Computed values

HSE06 on r²SCAN geometries gives an O atom (bonded to 2 In and 2 Zn; to 2 In and 1 Zn without the defect; 2.55 Å from the defect) at an O vacancy holding two H (charge 0; as two H on metals; the missing O was bonded to 1 Ga and 3 Zn; nearest metals Zn at 1.7 Å, Zn at 1.9 Å, Zn at 2.5 Å, Ga at 3.1 Å and In at 3.4 Å) in glassy InGaZnO4 (remark: such values missed their lab check; a learned potential made the glass) a ¹⁷O quadrupolar coupling constant C_Q of -4.05 MHz.